DFT results

At the PBE+D3(BJ) level, wurtzite CdS (P63mc) shows a ΔE relative to the ZB phase of -0.93 meV atom⁻¹.